PET-OMat-S (machine-learned potential) gives LiYNiSn in F-43m a lowest ω_opt(Γ) (< 0 if imaginary) of 140.7 cm^-1. LDA predicts that SrAl2P2 in P6_3/mmc has a lowest ω_opt(Γ) (< 0 if imaginary) of 50.82 cm^-1. PET-OMAD-S (machine-learned potential) gives GaBN2 in R3m a lowest ω_opt(Γ) (< 0 if imaginary) of 260.7 cm^-1. PET-OMat-S (machine-learned potential) gives Fe8Co in I4/mmm a lowest ω_opt(Γ) (< 0 if imaginary) of 141.5 cm^-1. PBEsol gives LaIrGe2 in Cmcm a lowest ω_opt(Γ) (< 0 if imaginary) of 51.04 cm^-1. SevenNet-l3i5 (machine-learned potential) gives TiSiO4 (titanium orthosilicate) in F-43m a lowest ω_opt(Γ) (< 0 if imaginary) of 30.31 cm^-1. EAM (force field) predicts that CoPd2Ni9 in P4/mmm has a lowest ω_opt(Γ) (< 0 if imaginary) of 93.22 cm^-1. PET-OMat-S (machine-learned potential) gives Mg2La2Pt3 in R-3m a lowest ω_opt(Γ) (< 0 if imaginary) of 40.22 cm^-1. rVV10 predicts that C12H8Br2AgN4 in P-1 has a lowest ω_opt(Γ) (< 0 if imaginary) of 43.94 cm^-1. r²SCAN+D3(BJ) gives C7H9NO6S in P-1 a lowest ω_opt(Γ) (< 0 if imaginary) of 52.46 cm^-1. EAM (force field) predicts that CoPdNi6 in P-6m2 has a lowest ω_opt(Γ) (< 0 if imaginary) of 110.6 cm^-1. HSE06 gives Ba2GaNbO6 in P4/mmm a lowest ω_opt(Γ) (< 0 if imaginary) of -109.5 cm^-1. SevenNet-l3i5 (machine-learned potential) gives Cu2MgGeS2Te2 in C2 a lowest ω_opt(Γ) (< 0 if imaginary) of 54.83 cm^-1. PBEsol gives tetragonal germanium disulfide in I-42d a lowest ω_opt(Γ) (< 0 if imaginary) of 90.65 cm^-1, a mean clamped-ion dielectric constant of 6.080, an isotropically averaged refractive index n(λ → ∞) of 2.466 and a double refraction (n_e − n_o) of 0.058. In experiments on GeS2 (amorphous), the refractive index is 2.2 (at 589 nm). MACE-MPA-0 (machine-learned potential) gives BaCuZn3 in Pm-3m a lowest ω_opt(Γ) (< 0 if imaginary) of -48.19 cm^-1. SevenNet-0+D3(BJ) (machine-learned potential) predicts that C2F6Hg2O6S2 in P-1 (at 1.5 GPa) has a lowest ω_opt(Γ) (< 0 if imaginary) of 31.82 cm^-1. PET-OMat-S (machine-learned potential) predicts that Ca2Cu3As in R-3m has a lowest ω_opt(Γ) (< 0 if imaginary) of 82.53 cm^-1. SevenNet-0 (machine-learned potential) predicts that Sc4ZnCdGa2 in P4/mmm has a lowest ω_opt(Γ) (< 0 if imaginary) of 38.29 cm^-1. MACE-MPA-0 (machine-learned potential) gives MgSc2SnO in P4/mmm a lowest ω_opt(Γ) (< 0 if imaginary) of -39.87 cm^-1. r2SCAN predicts that Sc2GeO5 in C2/c (-2% uniaxial strain along [010]) has a lowest ω_opt(Γ) (< 0 if imaginary) of 97.18 cm^-1, a mean clamped-ion dielectric constant of 3.673 and an isotropically averaged refractive index n(λ → ∞) of 1.917. PET-OMat-S (machine-learned potential) gives Ta4Ru2CoCu in Amm2 a lowest ω_opt(Γ) (< 0 if imaginary) of -55.25 cm^-1. MACE-MPA-0 (machine-learned potential) predicts that Sn3GaN in Cmcm (remark: doubtful: it relaxed to a cell whose proportions differ from the given one's by over 8%) has a lowest ω_opt(Γ) (< 0 if imaginary) of -235.3 cm^-1. r2SCAN gives Au6CdAs in Pmm2 a lowest ω_opt(Γ) (< 0 if imaginary) of -65.00 cm^-1. PET-OMat-S (machine-learned potential) predicts that Zr4Ru8SnGe3 in Pm-3m has a lowest ω_opt(Γ) (< 0 if imaginary) of 131.5 cm^-1.